First-principles data

crystal & space group & case & theory & calculated energy band gap [eV] & measured \\
\hline
BeCaO2 & I-42d & - & HSE & 6.70 & - \\
Cu3Ta13 & Amm2 & fixed Cu3Mo13 cell & HISS & 0.00 & - \\
Sb2Sc2Se3Te3 & R3m & - & r2SCAN+D3(BJ) & 0.59 & - \\
GeS & Amm2 & - & HSE & 0.00 & GeS (phase not stated): band gap = 1.65 eV (direct) \\
Sr4Te3S & Pm-3m & -1% uniaxial strain along [001] & PBE0 & 3.42 & - \\
HP1-silicon(IV) sulfide & - & ε = -3.6% along [001], all other strain components zero & PBEsol0 & 4.82 & - \\
NbF5 (niobium(V) fluoride) & P4/n & at a pressure of 4.5 GPa & DD-r2SCANH & 9.53 & - \\
AgCNSe & Pnnm & +2.4% biaxial strain parallel to (010), zero out-of-plane strain & HSE12 & 3.41 & - \\